DFT results

When Ag1 In1 Mg1 Se3 in No. 8 is calculated with evGW0@r2SCAN, the calculated minimum direct band gap is 1.262 eV.

We ran HSE06 on O16 Sc7 Sr4 Y1 in No. 6 (at 8 GPa) and found that its calculated minimum direct band gap is 5.178 eV.

When Ag2 B1 O4 Sc1 in No. 82 is calculated with r2SCAN+rVV10, the calculated minimum direct band gap is 1.691 eV.

When Li2 S3 Si1 in No. 9 is calculated with evGW0@r2SCAN, the calculated minimum direct band gap is 5.230 eV.

We ran B3PW91 on Cd1 Te2 Zn1 in No. 160 and found that its calculated minimum direct band gap is 1.917 eV.

When C1 Ge1 in No. 160 (on the lattice of SiC) is calculated with PBEsol, the calculated minimum direct band gap is 3.511 eV.

When Ga5 In3 S3 Se5 in No. 156 is calculated with MGGAC, the calculated minimum direct band gap is 2.023 eV.

When Cd1 Mg2 S2 Se1 in No. 160 is calculated with evGW0@r2SCAN, the calculated minimum direct band gap is 3.135 eV.

We ran HSE06 on Br5 Cs4 Tl1 in No. 79 and found that its calculated minimum direct band gap is 4.867 eV.

When monoclinic Y2O3 in C2/m (+2.25% uniaxial strain along [100], other dimensions held) is calculated with PBEsol, the calculated minimum direct band gap is 4.154 eV. Measurements on unstrained Y2O3 (cubic, Ia-3) find a band gap of 5.6 eV.

When Sc3AlN4 in Pm-3m (at 20 GPa) is calculated with GW (G₀W₀@HSE06), the calculated minimum direct band gap is 1.579 eV.

We ran HSE06 on La3 N1 O1 S2 in No. 12 and found that its calculated minimum direct band gap is 2.925 eV.